First-principles data

Crystal  Space group  Functional  Formation energy [eV/atom]
Tl2Hg3Se3S  #5  r2SCAN+rVV10  -0.32